Computed values

We ran GAM on the Ru2BaGe2 (010) surface (Fddd) (7.9 Å film) (remark: doubtful: it includes the strain energy of another functional's geometry) and found that its surface energy is 1.20 J/m2.

When the ordered Zr0.5Ti0.5Si0.5Ge0.5 (010) surface (Pm) (12.9 Å film) is calculated with r²SCAN, the surface energy is 1.68 J/m2.

When the AlAg (100) surface (P4/nmm) (5.7 Å film) is calculated with r²SCAN, the surface energy is 1.04 J/m2.

When the wurtzite AlAs (11-20) surface (6.0 Å film) is calculated with PET-OMAD-S (machine-learned potential), the surface energy is 0.75 J/m2.

We ran r²SCAN on the ordered TiTa0.5Nb1.5 (010) surface (P-1) (10.7 Å film) and found that its surface energy is 2.36 J/m2.

When the Ge5Si4C (11-20) surface (R3m) (3.8 Å film) is calculated with r²SCAN, the surface energy is 0.76 J/m2.

We ran r2SCAN+SOC on the IrV3Zr2 (10-10) surface (P63/mmc) (8.9 Å film) (remark: doubtful: it includes the strain energy of another functional's geometry) and found that its surface energy is 2.46 J/m2.

When the ordered Hf0.25Ti0.75Si (110) surface (Pmc21) (8.3 Å film) is calculated with r2SCAN+rVV10, the surface energy is 2.55 J/m2.

We ran PBEsol on the Ti2HfC2N (11-20) surface (P3m1) (6.2 Å film) and found that its surface energy is 3.55 J/m2.

We ran MS0 on the Ir4LaB4 (001) surface (P42/n) (7.9 Å film) (remark: doubtful: it includes the strain energy of another functional's geometry) and found that its surface energy is 2.20 J/m2.

When the Sn2AgMgSr (100) surface (I-4m2) (6.9 Å film) is calculated with PET-OMAD-S (machine-learned potential), the surface energy is 0.76 J/m2.

We ran PBEsol on the In4ScY3 (110) surface (P4/mmm) (12.9 Å film) and found that its surface energy is 1.05 J/m2.

We ran PET-OMat-S (machine-learned potential) on the (100) surface of Ba2Mg6In (C2/m) (10.6 Å film) and found that its surface energy is 0.41 J/m2.

When the Cu2CsCl2I (100) surface (P21/m) (7.1 Å film) is calculated with PBEsol, the surface energy is 0.14 J/m2.

We ran TM on the AcOH (110) surface (F-43m) (10.3 Å film) and found that its surface energy is 0.83 J/m2.

We ran r²SCAN on the ZnCaAsH (11-20) surface (R-3m) (6.1 Å film) and found that its surface energy is 0.76 J/m2.

When the BaNa2SiSe4 (100) surface (I-42m) (3.7 Å film) is calculated with AM05 (remark: doubtful: it includes the strain energy of another functional's geometry), the surface energy is 0.36 J/m2.

We ran LDA on the ordered In0.25Al0.75As0.75Sb0.25 (11-20) surface (P3m1) (8.3 Å film) (remark: doubtful: it includes the strain energy of another functional's geometry) and found that its surface energy is 0.67 J/m2.

We ran PBEsol on the PbCaBa (100) surface (Pnma) (8.8 Å film) (remark: doubtful: the cell's symmetry or starting geometry may have kept it from a lower structure) and found that its surface energy is 0.80 J/m2.

When the VLiRb2S4 (010) surface (Fddd) (16.3 Å film) is calculated with LDA (remark: doubtful: it includes the strain energy of another functional's geometry), the surface energy is 0.29 J/m2.

We ran PBEsol on the CaBa2S3 (100) surface (Immm) (4.3 Å film) and found that its surface energy is 0.55 J/m2.

We ran HSE06 on the PtCs3O4 (100) surface (I4/mmm) (6.7 Å film) (remark: doubtful: it includes the strain energy of another functional's geometry) and found that its surface energy is 0.29 J/m2.

When the Ga3Ti2 (100) surface (P4/m) (9.3 Å film) is calculated with PET-MAD-S 1.6 (machine-learned potential), the surface energy is 1.69 J/m2.

We ran PET-OMAD-S (machine-learned potential) on the Rh3Nb2Mg (110) surface (P4/mmm) (4.1 Å film) and found that its surface energy is 1.93 J/m2.

We ran MACE-MPA-0 (machine-learned potential) on the WV8 (101) surface (I4/mmm) (8.5 Å film) and found that its surface energy is 2.80 J/m2.

When the Ta2CN (11-20) surface (P-6m2) (6.0 Å film) is calculated with BEEF-vdW (remark: doubtful: it includes the strain energy of another functional's geometry), the surface energy is 2.92 J/m2.

We ran vdW-DF-C09 on the (100) surface of LaCuS2 (Pnma) (7.2 Å film) (remark: doubtful: it includes the strain energy of another functional's geometry) and found that its surface energy is 0.68 J/m2.

When the ordered Ba0.5Sr0.25Ca0.25 (11-20) surface (R3m) (8.3 Å film) is calculated with r²SCAN (remark: doubtful: the cells may differ in a second way, such as a distortion that only some of them made, so their differences needn't come from the stated change), the surface energy is 0.36 J/m2.

When the CrRb3H6 (110) surface (Fm-3m) (6.2 Å film) is calculated with SevenNet-0 (machine-learned potential), the surface energy is 0.09 J/m2.

We ran PET-OMAD-S (machine-learned potential) on the SnSr2Sb2 (100) surface (P4/mbm) (16.4 Å film) and found that its surface energy is 0.44 J/m2.

We ran r²SCAN on the Cu9Ag (110) surface (Pmmm) (8.3 Å film) and found that its surface energy is 1.43 J/m2.

When the Ir2Mg2Sr (100) surface (I4/mmm) (10.9 Å film) is calculated with PET-OMAD-S (machine-learned potential), the surface energy is 1.19 J/m2.